Computed values

| formula | space group | case | method | remark | surface energy γ [J/m2] |
|---|---|---|---|---|---|
| MoIr | P-6m2 | (10-10) surface | r2SCAN | - | 2.9 |
| TeO$_2$ (100) surface | P4$_1$2$_1$2, tetragonal | - | r2SCAN | - | 0.3 |
| Rb$_3$ReO$_5$ (110) surface | P2$_1$/c, monoclinic | - | r2SCAN | perhaps lowered by a distortion | 0.2 |
| TlBaLaSc$_2$Se$_2$S$_4$ (1-10) surface | P-1, triclinic | - | r2SCAN | - | 0.5 |
| Ga$_2$(CN$_2$)$_3$ (10-11) surface | R-3c, rhombohedral | - | r2SCAN | - | 0.5 |
| ThCoBi (100) surface | F-43m, cubic | no spin | r2SCAN | - | 1.1 |
| CaMnAlF$_7$ (10-1) surface | P2/m, monoclinic | - | r2SCAN+U | - | 0.6 |
| Mn$_2$SbTe (0001) surface | P-6m2, hexagonal | - | r2SCAN | - | 0.5 |